{"formula": "AgInBi", "sg": "Immm", "case": "(001) surface, 11.7 Å film", "xc": "hybrid DFT (HSE06)", "remark": "doubtful", "DOS within ~0.2 eV of EF [states/eV per atom]": 0.491}
{"formula": "RhClI2", "case": "Te substituting for I in a sheet, 1 in 16", "xc": "DFT (PBEsol)", "remark": "doubtful", "E_vac − E_CBM [eV]": 5.06}
{"formula": "HfNNb2", "sg": "P4/nmm", "xc": "PET-MAD-S 1.6 (machine-learned potential)", "remark": "without LO-TO splitting", "highest-frequency Γ mode without LO–TO splitting [cm^-1]": 548}
{"formula": "GaAl2N2As", "sg": "P1", "case": "neutral Cu interstitial, 24-atom cell", "xc": "DFT (r2SCAN)", "max. displacement of host atoms [angstrom]": 0.910}
{"formula": "Bi6O12Te", "sg": "R-3", "case": "Ge dopant on a Bi site (Ge_Bi), doped with 8.33% germanium", "xc": "DFT (r2SCAN)", "total spin moment ms of the cell [Bohr magnetons]": 1, "max. atomic spin moment ms [Bohr magnetons]": 0.144}
{"formula": "Ga2Mn5Zn(100) surface", "sg": "I4/mmm", "case": "5.6 Å thick film", "xc": "DFT (PBEsol)", "remark": "doubtful", "mean NN distance [angstrom]": 2.489, "distance between the top and bottom atomic planes of the slab [angstrom]": 4.195, "shortest interatomic contact [angstrom]": 2.402}
{"formula": "CaPbTi2O6", "sg": "Amm2", "case": "neutral O interstitial, 40-atom cell, from the pure elements", "xc": "OFR2", "remark": "doubtful: it includes the strain energy of another functional's geometry", "formation enthalpy [eV]": 0.87}
{"formula": "MgPb3S2Se2(11-20) surface", "sg": "R3m", "case": "8.2 Å thick film", "xc": "hybrid DFT (HSE06)", "E_vac − E_CBM [eV]": 3.06}
{"formula": "AsCoO4(110) surface", "sg": "Imma", "case": "6.0 Å thick film", "xc": "DFT (r2SCAN)", "ionization potential (IP) [eV]": 6.50}
{"formula": "AuKSe", "sg": "Cmcm", "xc": "B3LYP", "remark": "doubtful: it relaxed to a cell whose proportions differ from the given one's by over 8%", "calculated widest band gap in the vicinity of the Fermi level [eV]": 2.894, "calculated ε(lowest unoccupied) − ε(highest occupied) [eV]": 2.894}
{"formula": "Ag2CdSiTe4(100) surface", "sg": "I-42m", "case": "6.3 Å thick film", "xc": "hybrid DFT (HSE06)", "calculated bandgap [eV]": 2.25}
{"formula": "CSc4Se3", "sg": "Cmmm", "xc": "PET-MAD-S 1.6 (machine-learned potential)", "E_f [eV/atom]": -1.63}
{"formula": "SnWMoS6", "sg": "Cm", "case": "sheet, 2 layers", "xc": "r2SCAN+D3(BJ)", "ionization potential (IP) [eV]": 5.62}
{"formula": "SrZnC2N4", "sg": "P21/m", "case": "Al substituting for C (site 1 of 2), 1 in 8", "xc": "DFT (PBEsol)", "substitution energy E_sub [eV]": 3.11}
{"formula": "As4Ca2MnNi3", "sg": "C222", "case": "La dopant on a Ca site (La_Ca), 1 of 6 replaced", "xc": "DFT (PBEsol)", "DOS within ~0.4 eV of EF [states/eV per atom]": 0.497, "spin polarization near the Fermi level [%]": -2.34, "total spin moment ms of the cell [Bohr magnetons]": 10.54, "max. atomic spin moment ms [Bohr magnetons]": 3.217}
{"formula": "RhCo4", "sg": "R-3m", "case": "(10-11) surface, 8.8 Å film", "xc": "DFT (LDA)", "net magnetic moment μ [μB per atom]": 1.41}
{"formula": "La2NiS(001) surface", "sg": "Cmcm", "case": "8.2 Å thick film", "xc": "SevenNet-0 (machine-learned potential)", "surface formation energy [J/m²]": 0.86}
{"formula": "Ge4Hf4Mo3Ta", "sg": "Pm", "xc": "DFT (PBEsol)", "E_f [eV/atom]": -0.63}
{"formula": "Cu5Ni(11-20) surface", "sg": "P-3m1", "case": "7.5 Å thick film", "xc": "DFT (PBEsol)", "surface formation energy [J/m²]": 2.10}
{"formula": "chalcopyrite CdP2Sn", "case": "Br dopant on a P site (Br_P), 1 of 16 replaced", "xc": "DFT (PBEsol)", "calculated widest band gap in the vicinity of the Fermi level [eV]": 0.256, "calculated ε(lowest unoccupied) − ε(highest occupied) [eV]": 0.256, "experimental value": "undoped CdP2Sn (I-42d): band gap = 1.2 eV"}
{"formula": "Pb6S3Se4Sn", "sg": "P1", "case": "neutral Pb vacancy (V_Pb) (site 2 of 6), simulation box of 28 atoms", "xc": "hybrid DFT (HSE06)", "calculated widest band gap in the vicinity of the Fermi level [eV]": 0.784, "calculated ε(lowest unoccupied) − ε(highest occupied) [eV]": 0.784}
{"formula": "ordered Mg0.4Cd0.6S0.2Te0.8", "sg": "Imm2", "xc": "DFT (PBEsol)", "remark": "without LO-TO splitting", "highest-frequency Γ mode without LO–TO splitting [cm^-1]": 334}
{"formula": "Mo6Nb5Si4V", "sg": "C2", "xc": "hybrid DFT (HSE06)", "cell volume per atom [Å³ per atom]": 15.0}
{"formula": "ordered Hf3In0.5Al0.5", "sg": "P4/mmm", "case": "Cd dopant on an Al site (Cd_Al), 1 of 4 replaced", "xc": "DFT (r2SCAN)", "cell length a [angstrom]": 4.376, "c lattice constant [angstrom]": 8.750, "average of the 12 shortest interatomic distances from the doping site [angstrom]": 3.106, "ΔV_atom/V_atom [%]": 0.636}
{"formula": "CaCuSn(100) surface", "sg": "P4/nmm", "case": "6.7 Å thick film", "xc": "hybrid DFT (HSE06)", "remark": "doubtful", "DOS within ~0.2 eV of EF [states/eV per atom]": 0.491}
{"formula": "LaScBi2O6", "sg": "R3", "xc": "DFT (r2SCAN)", "cell length a [angstrom]": 6.046, "c lattice constant [angstrom]": 14.79}
{"formula": "FO4Rb3(110) surface", "sg": "I4/mmm", "case": "11.4 Å thick film", "xc": "SevenNet-l3i5 (machine-learned potential)", "surface formation energy [J/m²]": 0.12}
{"formula": "BeCdSn2As4", "sg": "I-4", "case": "(100) surface, 14.5 Å film", "xc": "DFT (PBEsol)", "surface formation energy [J/m²]": 0.75}
{"formula": "Ga3O2Sc9", "sg": "P-3m1", "case": "Pb dopant on a Ga site (Pb_Ga) (site 2 of 2), 1 of 6 replaced", "xc": "hybrid DFT (HSE06)", "substitution energy E_sub [eV]": 0.48}
{"formula": "BaCu3S3", "sg": "R-3", "case": "neutral Ba self-interstitial (Ba_i), 28 atoms per supercell, pure elements as reference", "xc": "hybrid DFT (HSE06)", "remark": "doubtful: it includes the strain energy of another functional's geometry", "formation enthalpy [eV]": -4.16}
{"formula": "4Ha-Se2Ta", "case": "C dopant on a Se site (C_Se) (site 1 of 4), 1 of 32 replaced", "xc": "HSE06+D3(BJ)", "remark": "doubtful: the cells may differ in a second way, such as a distortion that only some of them made, so their differences needn't come from the stated change", "DOS within ~0.4 eV of EF [states/eV per atom]": 0.414}
{"formula": "MnNb2Si2", "sg": "P4/mbm", "case": "Sb dopant on a Si site (Sb_Si), 1 of 12 replaced", "xc": "DFT (r2SCAN)", "remark": "not the ground state", "substitution energy E_sub [eV]": 2.44}